Formula & System & Method & Remark & O 1s binding energy shift in the initial-state approximation, relative to the O mean in the pristine film [eV] & Initial-state chemical shift of the O 1s XPS binding energy from the same atom's defect-free value [eV] \\
\hline
a-InGaZnO$_4$ at a low density of 5.53 g/cm³ & O atom (bonded to 1 In, 1 Ga and 1 Zn; 3.05 Å from the defect) at an O vacancy (charge 0; the missing O was bonded to 1 In, 2 Ga and 1 Zn; nearest metals Zn at 1.5 Å, Ga at 1.7 Å, Ga at 2.3 Å, In at 2.4 Å and Ga at 3.7 Å) & r2SCAN & not checked against measurements; a learned potential made the glass; with the core hole its sign may differ & 0.22 & 0.06 \\